Computed values

Compound & Symmetry & Case & measured & Functional & Remark & Result \\
\hline
Ga₂ScAlO₆ & C2/m & at the lattice parameters of Lu₂ScAlO₆ & - & CAM-B3LYP & - & theoretical smallest direct gap 5.645 eV \\
NbSnO4 & Cmmm & - & - & r2SCAN & - & density of states within about 0.2 eV of the Fermi level 0.253 states/eV per atom \\
Ag₂HfSeO₆ & Fm3̄m & - & - & QSGW & - & theoretical smallest direct gap 4.361 eV \\
C6H16O4P2 & P-1 & at 8 GPa & - & rVV10 & - & theoretical band gap 3.07 eV \\
Ti5Mo3 & P4/mmm & -1.5% uniaxial strain along [001] & - & EAM (force field) & - & volume 16.6 Å³/atom \\
WRh₂Co & Cmcm & - & - & HSE06 & - & density of states within about 0.2 eV of the Fermi level 0.449 states/eV per atom \\
Cr2Ir & Cmcm & - & - & PBEsol & - & volume 12.3 Å³/atom \\
Na₂GaBO₄ & I4̄ & - & - & SevenNet-l3i5 (machine-learned potential) & - & volume 11.0 Å³/atom \\
HfZrPtCo & F4̄3m & - & - & WC & - & density of states within about 0.2 eV of the Fermi level 1.030 states/eV per atom; mean Fermi velocity 3.862 10⁵ m/s; spin polarisation near the Fermi level -8.97 %; largest spin moment on one atom 0.932 μB \\
UCu2P2 & P-3m1 & +0.75% biaxial strain in the (10-10) plane & - & HSE06 & - & theoretical band gap 0.00 eV \\
CsRbMg2Bi2 & P4mm & - & - & DD-r2SCANH & - & theoretical band gap 1.28 eV \\
Au₂Ag₆Bi & Immm & +2.25% [100]/[001] shear strain & - & PET-MAD-S 1.6 (machine-learned potential) & - & energy relative to the unstrained cell 0.796 meV/atom; shear stress 0.600 GPa \\
CrPd₃ & I4/mmm & (001) biaxial strain, ε = -2.4% & - & rMS-RPBEl & - & net moment 0.81 μB/atom \\
Li₄OBr₂ & I4/mmm & (110) biaxial strain, ε = +2% & - & r2SCAN-L & doubtful & hole mass (harmonic mean over directions) 2.499 m_e \\
Sr2LaTaO6 & R-3 & - & - & r2SCAN & - & shear modulus (Hill average) 47.18 GPa; Young's modulus (Hill average) 126.3 GPa; elastic constant C11 233.1 GPa; elastic constant C12 114.2 GPa; elastic constant C13 76.45 GPa \\
MgSc₂Fe & P4/mmm & (001) biaxial strain, ε = +1% & - & r2SCAN & doubtful & mean Fermi velocity 3.379 10⁵ m/s \\
Kr & Fm3̄m & 2 GPa & Kr (solid, Fm-3m) at ambient pressure: electron mass = 0.5 m_e (from Wannier series of methyl iodide impurity, impurity absorption spectra) & HSE06+D3 & - & mean electron mass 0.41 m_e \\
KSeO₄ & P1̄ & - & - & TASK & - & theoretical smallest direct gap 4.594 eV \\
GeSeS & P4̄m2 & - & - & vdW-DF-cx & - & volume 24.3 Å³/atom \\
Ba3Sc2HfO9 & P-3m1 & +1% biaxial strain in the (0001) plane & - & rSCAN & - & density of states within about 0.4 eV of the Fermi level 0.806 states/eV per atom \\
Au2PbSb & P4/mmm & - & - & SevenNet-l3i5 (machine-learned potential) & - & bulk modulus 65 GPa \\
LaPdSn₂ & Pnma & - & - & PET-OMAD-S (machine-learned potential) & - & volume 23.6 Å³/atom \\
InGa₃BP₅ & R3m & (112̄0) biaxial strain, ε = -0.75% & - & GFN1-xTB (tight binding) & - & energy relative to the unstrained cell 1.072 meV/atom; mean in-plane stress, positive in tension -1.107 GPa \\
C₁₄H₈Fe₂N₆O₄S₄ & P1̄ & - & - & DD-RSH-CAM & - & largest spin moment on one atom 3.748 μB \\
Cd₃AsCl₃ & Pm & - & - & r2SCAN+D4 & - & energy of formation -0.91 eV/atom \\
PtAl & R3̄m & - & PtAl (P213): density = 12.8 g/cm³ (X-ray) & r2SCAN+rVV10 & - & density 10.94 g/cm³; mean distance to the nearest neighbour 2.455 Å; lattice constant a 4.109 Å; lattice constant c 13.83 Å; mean distance from the Al site to its 7 nearest neighbours 2.662 Å \\
CeY3Rh4P4 & C2 & - & - & r2SCAN & doubtful: the average over energy may be far from the value at the Fermi level itself, and can even change the other way & density of states within about 0.4 eV of the Fermi level 0.849 states/eV per atom \\
Ti₃Se₄ & C2/m & +2.4% [010]/[001] shear strain & - & PBEsol & doubtful & largest spin moment on one atom 0.126 μB \\
ordered SrCaSi₀.₅Ge₀.₅ & Imma & (001) biaxial strain, ε = +3% & - & PBEsol & - & theoretical smallest direct gap 0.568 eV \\
cubic perovskite BaSnO₃ & - & 2 GPa & BaSnO3 (cubic, Pm-3m) at ambient pressure: longitudinal speed of sound = 6373 m/s (ceramic, ultrasonic pulse-echo), transverse speed of sound = 3333 m/s (single crystal, 298 K), Debye temperature = 522 K (ceramic, from elastic constants, about 95% dense, ultrasonic pulse-echo) & r2SCAN & - & longitudinal speed of sound in a polycrystal 6.552 km/s; transverse speed of sound in a polycrystal 3.838 km/s; elastic Debye temperature 526.0 K \\
Bi₂AsSeCl & I4̄m2 & 1 GPa & - & r2SCAN & - & change in volume -1.863 % \\
Zr₂CrRh & Cmmm & - & - & PBEsol & - & volume 16.7 Å³/atom \\